DFT results

Formula & Symmetry & Theory & Optical absorption per unit volume of a small spherical particle in water between 400 and 700 nm [μm²/μm³] & Optical absorption per unit volume of a small spherical particle in water between 700 and 1350 nm [μm²/μm³] \\
\hline
Y3Pt12Sn & P4/mmm, #123 & r2SCAN & 9.4 & 4.6 \\
IrPd3In4 & P4/mmm, #123 & r2SCAN & 24 & 6.9 \\
LaAu2In & P6_3/mmc, #194 & r2SCAN & 24 & 6.9 \\
Sc5SnBi4 & I4/m, #87 & r2SCAN+rVV10 & 13 & 6.4 \\
YPd3Au3 & R-3, #148 & r2SCAN & 19 & 5.8 \\
YbAgGe & P-62m, #189 & r2SCAN & 14 & 9.0 \\
Ru3ZnAl4 & P4/mmm, #123 & r2SCAN & 20 & 7.1 \\
Sc6Rh5Pt & Cmmm, #65 & r2SCAN & 24 & 6.1 \\